First-principles data

amorphous InGaZnO4 quenched at 270 K/ps, Zn atom (with a share of the trapped electrons; neighbours O at 2.13, 2.15, 2.17 and 2.18 Å; nearest metal In at 2.64 Å; 2.59 Å from the defect) at interstitial H (charge -1; as a hydroxyl; nearest metals Ga at 2.5 Å, Ga at 2.6 Å, Zn at 2.6 Å, Ga at 2.8 Å and Zn at 2.9 Å) / DFT-r2SCAN (remark: a learned potential made the glass; it may ionize in a larger cell; metals trap two of the electrons, and in HSE06 such forms are almost never as stable as charge +1) / gain of s electrons in the atom's sphere (relative to the same atom without the defect): 0.06